1. a 4-atom Pt cluster on hydroxylated monoclinic HfO2(-111), with 2.3 terminal OH and 2.3 bridging OH per nm², lowest form found, unreacted with the surface: r²SCAN+rVV10 (remark: this method missed its lab check) binding energy per atom relative to isolated adatoms (positive = bound) 0.42 eV, E_(N−1) + E1 − EN (adsorbed clusters and isolated adatom) 1.07 eV, formation energy per atom with respect to bulk metal 1.81 eV, E_bind per atom, free-atom reference (positive = stable) 4.30 eV
2. α-Al₂O₃(0001)-supported Nb_6 cluster (bare support), best structure from the search, no reaction with the substrate: rev-vdW-DF2 (remark: the same calculation in r2SCAN+rVV10 missed its lab check) binding energy per atom relative to isolated adatoms (positive = bound) 2.04 eV, E_(N−1) + E1 − EN (adsorbed clusters and isolated adatom) 2.38 eV, formation energy per atom with respect to bulk metal 1.86 eV, fragmentation energy, N → 4 + 2 atoms, both fragments adsorbed 3.35 eV, fragmentation energy, N → 3 + 3 atoms, both fragments adsorbed 2.80 eV
3. Pd_6 cluster on bare TaN(100) with a distorted cubic structure of the substrate, best structure from the search, no reaction with the substrate: r²SCAN+rVV10 (remark: this method missed its lab check; rests on an intact structure that is metastable against reacting with the surface; the slab's magnetism may be an artefact; a cluster changed between flat and heaped in this method; a soft, vacancy-free slab, unlike the real crystal) binding energy per atom relative to isolated adatoms (positive = bound) 0.67 eV, E_(N−1) + E1 − EN (adsorbed clusters and isolated adatom) 0.90 eV, E_bind per atom, free-atom reference (positive = stable) 4.01 eV, fragmentation energy, N → 4 + 2 atoms, both fragments adsorbed 1.68 eV, fragmentation energy, N → 3 + 3 atoms, both fragments adsorbed 1.62 eV
4. a 4-atom Sn cluster on monolayer h-BN, lowest form found, unreacted with the surface: PBEsol (remark: the same calculation in r2SCAN+rVV10 missed its lab check) binding energy per atom relative to isolated adatoms (positive = bound) 2.09 eV, E_(N−1) + E1 − EN (adsorbed clusters and isolated adatom) 3.51 eV, fragmentation energy, N → 2 + 2 atoms, both fragments adsorbed 4.30 eV
5. Bi_2 cluster on monolayer WS₂, best structure from the search, no reaction with the substrate: r²SCAN+rVV10 (remark: this method missed its lab check) binding energy per atom relative to isolated adatoms (positive = bound) 1.04 eV, E_(N−1) + E1 − EN (adsorbed clusters and isolated adatom) 2.08 eV, E_bind per atom, free-atom reference (positive = stable) 1.32 eV
6. Fe_4 cluster on the clean NiAl(110) surface, best structure from the search, no reaction with the substrate: r²SCAN+rVV10 (remark: this method missed its lab check) binding energy per atom relative to isolated adatoms (positive = bound) 0.23 eV, E_(N−1) + E1 − EN (adsorbed clusters and isolated adatom) 0.37 eV, formation energy per atom with respect to bulk metal 1.11 eV, E_bind per atom, free-atom reference (positive = stable) 3.78 eV, fragmentation energy, N → 2 + 2 atoms, both fragments adsorbed 0.71 eV
7. Fe_4/α-cristobalite SiO₂(101), F coverage 4.9 per nm², best structure from the search, no reaction with the substrate: rev-vdW-DF2 (remark: the same calculation in r2SCAN+rVV10 missed its lab check; rests on an intact structure that is metastable against reacting with the surface) binding energy per atom relative to isolated adatoms (positive = bound) 2.21 eV, E_(N−1) + E1 − EN (adsorbed clusters and isolated adatom) 3.57 eV, formation energy per atom with respect to bulk metal 2.66 eV, E_bind per atom, free-atom reference (positive = stable) 2.37 eV, fragmentation energy, N → 2 + 2 atoms, both fragments adsorbed 3.60 eV
8. Rh_3 supported on the 0.5 ML (2×1) phase of O chemisorbed in the threefold hollows of W(110), lowest-energy isomer located, incl. any surface reaction: RPBE (remark: the same calculation in r2SCAN+rVV10 missed its lab check; it reacts with the surface, and a lower structure may well be missing) binding energy per atom relative to isolated adatoms (positive = bound) 0.14 eV
9. a 3-atom Mg cluster on Ti(0001), lowest form found, unreacted with the surface: PBEsol (remark: the same calculation in r2SCAN+rVV10 missed its lab check; the program warned about an electronic state; the slab's magnetism may be an artefact) binding energy per atom relative to isolated adatoms (positive = bound) 0.03 eV, E_(N−1) + E1 − EN (adsorbed clusters and isolated adatom) 0.08 eV, formation energy per atom with respect to bulk metal -0.46 eV, E_bind per atom, free-atom reference (positive = stable) 2.17 eV
10. In_6 cluster on the clean TiC(100) surface, best structure from the search, no reaction with the substrate: RPBE (remark: the same calculation in r2SCAN+rVV10 missed its lab check; a larger cell may hold a lower, longer shape) binding energy per atom relative to isolated adatoms (positive = bound) 0.29 eV, E_(N−1) + E1 − EN (adsorbed clusters and isolated adatom) 0.37 eV, E_bind per atom, free-atom reference (positive = stable) 1.93 eV, fragmentation energy, N → 4 + 2 atoms, both fragments adsorbed 0.89 eV, fragmentation energy, N → 3 + 3 atoms, both fragments adsorbed 0.96 eV
11. cluster of 2 Sn atoms on a 4H-SiC(0001) surface whose top-layer Si atoms are each terminated by a single H, best structure from the search, no reaction with the substrate: r²SCAN+rVV10 (remark: this method missed its lab check) binding energy per atom relative to isolated adatoms (positive = bound) 0.92 eV, E_(N−1) + E1 − EN (adsorbed clusters and isolated adatom) 1.85 eV, E_bind per atom, free-atom reference (positive = stable) 1.44 eV
12. Sb_2 on β-Si₃N₄(101̄0) (4.5 NH₂ nm⁻² and 4.5 NH nm⁻²), best structure from the search, no reaction with the substrate: r²SCAN+rVV10 (remark: this method missed its lab check; may include a change of the surface itself) binding energy per atom relative to isolated adatoms (positive = bound) 1.39 eV, E_(N−1) + E1 − EN (adsorbed clusters and isolated adatom) 2.79 eV, E_bind per atom, free-atom reference (positive = stable) 1.81 eV
13. adsorbed Fe3 cluster on the basal plane of monolayer 1T-SnS₂, lowest-energy isomer located, incl. any surface reaction: r²SCAN+rVV10 (remark: this method missed its lab check; an atom lies within the surface; it reacts with the surface, and a lower structure may well be missing) binding energy per atom relative to isolated adatoms (positive = bound) 0.62 eV, formation energy per atom with respect to bulk metal 0.57 eV, E_bind per atom, free-atom reference (positive = stable) 4.32 eV
14. 3-atom Zn cluster on the Al(111) surface, best structure from the search, no reaction with the substrate: RPBE (remark: the same calculation in r2SCAN+rVV10 missed its lab check) binding energy per atom relative to isolated adatoms (positive = bound) 0.16 eV, E_(N−1) + E1 − EN (adsorbed clusters and isolated adatom) 0.30 eV, formation energy per atom with respect to bulk metal 0.16 eV, E_bind per atom, free-atom reference (positive = stable) 0.58 eV
15. Fe_4 cluster on the bare CoSi₂(111) surface, Si-Co-Si trilayer termination, best structure from the search, no reaction with the substrate: r²SCAN+rVV10 (remark: this method missed its lab check; its magnetic state differs between methods; the flat form isn't level) binding energy per atom relative to isolated adatoms (positive = bound) -0.67 eV, E_(N−1) + E1 − EN (adsorbed clusters and isolated adatom) -0.61 eV, formation energy per atom with respect to bulk metal 0.00 eV, E_bind per atom, free-atom reference (positive = stable) 4.89 eV, fragmentation energy, N → 2 + 2 atoms, both fragments adsorbed 0.80 eV
16. Ta_2 on a bare (110)-oriented rutile TiO₂ substrate, best structure from the search, no reaction with the substrate: HSE06+D3(BJ)//r²SCAN+rVV10 (remark: the same calculation in r2SCAN+rVV10 missed its lab check; rests on an intact structure that is metastable against reacting with the surface; the program warned about an electronic state; depends on the slab's thickness) binding energy per atom relative to isolated adatoms (positive = bound) 0.87 eV, E_(N−1) + E1 − EN (adsorbed clusters and isolated adatom) 1.74 eV, E_bind per atom, free-atom reference (positive = stable) 6.00 eV
17. Ag_2 cluster on the clean RuAl(110) surface, best structure from the search, no reaction with the substrate: r²SCAN+rVV10 (remark: this method missed its lab check; the program warned about an electronic state; the slab's magnetism may be an artefact) binding energy per atom relative to isolated adatoms (positive = bound) 0.14 eV, E_(N−1) + E1 − EN (adsorbed clusters and isolated adatom) 0.29 eV, formation energy per atom with respect to bulk metal 0.25 eV, E_bind per atom, free-atom reference (positive = stable) 2.92 eV
18. Mg_4 cluster on the clean GaAs(110) surface, best structure from the search, no reaction with the substrate: PBEsol (remark: the same calculation in r2SCAN+rVV10 missed its lab check; a larger cell may hold a lower, longer shape; the flat form isn't level) binding energy per atom relative to isolated adatoms (positive = bound) -0.03 eV, formation energy per atom with respect to bulk metal 0.22 eV, E_bind per atom, free-atom reference (positive = stable) 1.49 eV, fragmentation energy, N → 2 + 2 atoms, both fragments adsorbed 0.42 eV
19. 3-atom Re cluster on H-covered Si(100)-(2×1), each dimer atom bearing one H, lowest-energy isomer located, incl. any surface reaction: rev-vdW-DF2 (remark: the same calculation in r2SCAN+rVV10 missed its lab check; an atom lies within the surface; may include a change of the surface itself; it reacts with the surface, and a lower structure may well be missing) binding energy per atom relative to isolated adatoms (positive = bound) 0.72 eV
20. a 6-atom In cluster on bare InP(110), lowest form found, unreacted with the surface: HSE06+D3(BJ)//r²SCAN+rVV10 (remark: the same calculation in r2SCAN+rVV10 missed its lab check; the flat form isn't level) binding energy per atom relative to isolated adatoms (positive = bound) 0.43 eV, E_bind per atom, free-atom reference (positive = stable) 2.55 eV, fragmentation energy, N → 4 + 2 atoms, both fragments adsorbed 1.05 eV
21. Bi_6 cluster on the clean TaC(100) surface, best structure from the search, no reaction with the substrate: r²SCAN+rVV10 (remark: this method missed its lab check) binding energy per atom relative to isolated adatoms (positive = bound) -0.21 eV, E_(N−1) + E1 − EN (adsorbed clusters and isolated adatom) -0.36 eV, E_bind per atom, free-atom reference (positive = stable) 2.71 eV, fragmentation energy, N → 4 + 2 atoms, both fragments adsorbed -0.14 eV, fragmentation energy, N → 3 + 3 atoms, both fragments adsorbed 0.15 eV
22. 2-atom Mo cluster on the bare m-WO₃(001) surface, best structure from the search, no reaction with the substrate: r²SCAN+rVV10 (remark: this method missed its lab check; an atom lies within the surface; may include a change of the surface itself; rests on an intact structure that is metastable against reacting with the surface) binding energy per atom relative to isolated adatoms (positive = bound) -0.43 eV, E_(N−1) + E1 − EN (adsorbed clusters and isolated adatom) -0.85 eV